Calculated properties

HSE06 run on m-zirconium oxide, magnesium-tantalum pair (Mg(Zr)–Ta(Zr)), charge -2, spin 1/2, about C1 symmetry, nucleus: Zr with 7 O at 1.98 to 2.37 Å, 3.87 Å from the atom with the most spin (remark: not checked against measurements) finished: CQ(⁹¹Zr) = -31.3 MHz, nuclear quadrupole coupling asymmetry η = 0.30